DFT results

Task: estimate the r2SCAN meta-GGA result for tetragonal hafnium monosulfide (I4_1md, No. 109) (ε_biax = -3% in the (001) plane).
Answer: lattice parameter a 3.296 Å, c 12.13 Å, crystal density 10.61 g/cm^3, mean nearest-neighbour distance 2.552 Å, shortest Hf–neighbor distance in the first coordination shell 2.552 Å and longest Hf–neighbour distance in the first coordination sphere 2.586 Å

Task: estimate the r2SCAN meta-GGA result for tetragonal Ag2Al3 (I4/mmm, No. 139).
Answer: out-of-plane (c-axis) ρλ product 33.30 10⁻¹⁶ Ω m²

Task: estimate the r2SCAN meta-GGA result for orthorhombic IrRh2V (Ama2, No. 40).
Answer: heat of formation -0.47 eV per atom

Q: What does r²SCAN+SOC give for tetragonal FeIrSi2 (P4/mmm, No. 123)?
A: The theoretical energy gap is 0.00 eV.

Task: estimate the HSEsol result for monoclinic ordered GaP0.8Sb0.2 (Cm, No. 8).
Answer: average electron effective mass 0.28 m₀

Task: estimate the HSE06 hybrid DFT result for cubic trichromium silicide (Pm-3n, No. 223) ((110) plane strained biaxially by -3.6%, remaining dimensions unchanged).
Answer: lowest ω_opt(Γ) (< 0 if imaginary) 240.8 1/cm

Task: estimate the LC-ωPBE+SOC result for tetragonal Mg4RbSb3 (P4/mmm, No. 123) (under 2 GPa) (remark: without LO-TO splitting).
Answer: maximum zone-center phonon frequency (no LO-TO splitting) 306 1/cm

Task: estimate the HISS result for monoclinic ordered Al0.5In0.5SiS3 (Cm, No. 8) ([100] axis strained by +2.4%, remaining dimensions unchanged).
Answer: theoretical energy gap 2.27 eV

Q: What does r2SCAN meta-GGA give for trigonal AuCoCu (P3m1, No. 156) (ε_biax = +3% in the (11-20) plane)?
A: The magnetization M is 0.65 μ_B/atom.

Task: estimate the r2SCAN meta-GGA result for monoclinic zinc metastannate (C2/m, No. 12) (remark: doubtful: it includes the strain energy of another functional's geometry).
Answer: heat of formation -1.69 eV per atom

Q: What does HSE06 hybrid DFT give for orthorhombic PbSi (Iba2, No. 45)?
A: The theoretical energy gap is 0.00 eV.

Task: estimate the r2SCAN meta-GGA result for orthorhombic O4SnTi (Cmmm, No. 65) (lattice parameters set to HfSnO4 values).
Answer: mean nearest-neighbour distance 2.045 Å and average distance from the Ti site to its 6 nearest neighbors 2.032 Å

Q: What does SOGGA give for CsKIn2O2 (Cm) (remark: doubtful)?
A: The one-third of the trace of the high-frequency dielectric tensor is 5.946 and the directionally averaged long-wavelength refractive index is 2.438.

Task: estimate the r²SCAN+D3(BJ) result for CdGeSeTe (P3m1).
Answer: crystal density 5.494 g/cm^3, mean nearest-neighbour distance 2.679 Å, lattice parameter a 4.124 Å, c 16.07 Å and mean first-shell distance at the Ge site 2.704 Å

Task: estimate the r2SCAN meta-GGA result for Be2C3 (Pnnm).
Answer: lowest ω_opt(Γ) (< 0 if imaginary) 268.3 1/cm, one-third of the trace of the high-frequency dielectric tensor 6.853 and directionally averaged long-wavelength refractive index 2.618

Q: What does r²SCAN+SOC give for Cu2ZrP2 (P-3m1) (+4.5% uniaxial strain along [0001], other dimensions held)?
A: The electronic DOS in a window of about ±0.2 eV centered on the Fermi energy is 0.149 states/eV per atom, the E_strained − E_unstrained is 21.63 meV/atom and the applied uniaxial stress (σ > 0 for tension) is 9.528 GPa.

Q: What does sX-LDA give for tetragonal AgCd2Se4Tl (I-42m, No. 121)?
A: The theoretical direct gap Eg,dir is 0.668 eV.

Q: What does WC give for Al4S2Te3Se (P1) (remark: doubtful: it includes the strain energy of another functional's geometry)?
A: The mixing energy relative to Al2SSe2 and Al2STe2 in the Imm2 structure is 8.497 meV/atom.

Q: What does Stillinger-Weber (force field) give for monoclinic ordered Cd0.25Hg0.5Zn0.25Te0.5S0.5 (Cm, No. 8)?
A: The Voigt–Reuss–Hill shear modulus is 22.17 GPa, the Young's modulus E in the Hill approximation is 59.12 GPa, the largest normal-mode wavenumber at the simulation cell's Brillouin-zone center is 404.5 1/cm, the mixing energy relative to CdHg2ZnTe4 and CdHg2ZnS4 in the Cm structure is 37.35 meV/atom, the Voigt-Reuss-Hill Poisson ratio ν_VRH is 0.334 and the longitudinal sound velocity vl (polycrystalline) is 3.630 km s⁻¹.

Q: What does r²SCAN+SOC give for orthorhombic CaCdCu4O6 (Pmm2, No. 25) ((100) plane strained biaxially by +3%, remaining dimensions unchanged)?
A: The electronic DOS in a window of about ±0.4 eV centered on the Fermi energy is 0.297 states/eV per atom, the E_strained − E_unstrained is 10.07 meV/atom and the mean in-plane stress σ∥ (positive = tensile) is 4.356 GPa.

Task: estimate the HISS result for monoclinic ordered ZnS0.25Se0.5Te0.25 (C2/m, No. 12).
Answer: cell volume per atom 19.7 A^3/atom

Task: estimate the HSE06 hybrid DFT result for orthorhombic Al2Cd2O5 (Ima2, No. 46).
Answer: theoretical energy gap 2.53 eV

Task: estimate the DFT (PBEsol) result for trigonal O6TeTiZn (P312, No. 149).
Answer: Voigt–Reuss–Hill shear modulus 50.65 GPa, Young's modulus E in the Hill approximation 135.3 GPa, single-crystal elastic constant C11 276.2 GPa, single-crystal elastic constant C12 145.0 GPa and single-crystal elastic constant C13 73.48 GPa

Q: What does SOGGA give for monoclinic Hg2OTe (Cm, No. 8)?
A: The cell volume per atom is 23.4 A^3/atom.

Q: What does HSE06 hybrid DFT give for cubic PtV7 (Im-3m, No. 229) (remark: doubtful: it includes the strain energy of another functional's geometry)?
A: The heat of formation is -0.28 eV per atom.

Task: estimate the BLYP result for Pt2Si (I4/mmm) (-1.2% biaxial strain in the (100) plane).
Answer: lowest ω_opt(Γ) (< 0 if imaginary) 110.2 1/cm

Q: What does r²SCAN+D3(BJ) give for trigonal Hf2Se4TaTe2 (P3m1, No. 156)?
A: The lattice parameter a is 3.732 Å, the c is 19.28 Å, the crystal density is 7.919 g/cm^3 and the mean nearest-neighbour distance is 2.687 Å.

Q: What does r²SCAN+D3(BJ) give for Hf2ZrS3Se3 (P3m1) (at 1 GPa) (remark: without LO-TO splitting)?
A: The maximum zone-center phonon frequency (no LO-TO splitting) is 334 1/cm.

Task: estimate the SG4 result for orthorhombic CSi2Sn3 (Imm2, No. 44) (remark: doubtful: it relaxed to a cell whose proportions differ from the given one's by over 8%).
Answer: electronic DOS in a window of about ±0.2 eV centered on the Fermi energy 0.287 states/eV per atom

Q: What does PBEsol+U give for GdYIr3Ga (R3m)?
A: The magnetization M is 1.19 μ_B/atom.

Task: estimate the DFT-LDA result for Cu2CrS4 (P-42m) (-2% biaxial strain in the (001) plane).
Answer: E_strained − E_unstrained 7.558 meV/atom and mean in-plane stress σ∥ (positive = tensile) -3.148 GPa

Q: What does OFR2 give for orthorhombic Ni3S (Cmcm, No. 63) ((001) plane strained biaxially by +4.5%, remaining dimensions unchanged)?
A: The electronic DOS in a window of about ±0.2 eV centered on the Fermi energy is 1.159 states/eV per atom.